DFT-PBE run on YNi2B2C (yttrium nickel borocarbide) (I4/mmm) finished: D(E) averaged from about 0.4 eV below to about 0.4 eV above EF = 0.393 states/eV per atom
DFT-r2SCAN run on Cu5AuSn2 intermetallic (Amm2), lead-on-tin substitution (site 2 of 2), 12.5% Pb doping finished: D(E) averaged from about 0.4 eV below to about 0.4 eV above EF = 0.258 states/eV per atom
DFT-PBE run on CGe2Si5 (R3m) finished: D(E) averaged from about 0.4 eV below to about 0.4 eV above EF = 0.095 states/eV per atom
DFT-PBEsol run on Hf3TiN4 (Pm-3m), V substituting for Ti, 1 in 4 finished: D(E) averaged from about 0.4 eV below to about 0.4 eV above EF = 0.373 states/eV per atom, electron spin polarization in an energy window around EF = 5.11 %, total spin magnetic moment of the cell = 1.513 Bohr magnetons, highest spin magnetic moment among all atomic sites = 1.483 Bohr magnetons
DFT-PBE run on Pd3Zn (P63/mmc), neutral Zn vacancy, 24-atom cell (remark: doubtful) finished: D(E) averaged from about 0.4 eV below to about 0.4 eV above EF = 0.918 states/eV per atom
GFN1-xTB (tight binding) run on ZrS (zirconium monosulfide) (Pmmn), hafnium-on-zirconium substitution, 25% Hf-doped, under +1% (100) epitaxial strain (remark: doubtful: it relaxed to a cell whose proportions differ from the given one's by over 8%) finished: D(E) averaged from about 0.4 eV below to about 0.4 eV above EF = 3.031 states/eV per atom
DFT (LDA) run on InBP2 (R3m), neutral B-on-P antisite (3-fold site), 28-atom cell finished: D(E) averaged from about 0.4 eV below to about 0.4 eV above EF = 0.151 states/eV per atom
rev-vdW-DF2 run on L12 Pt3Pb (Pm-3m), aluminum-on-lead substitution, substituted fraction x = 1/8 (remark: doubtful) finished: D(E) averaged from about 0.4 eV below to about 0.4 eV above EF = 0.376 states/eV per atom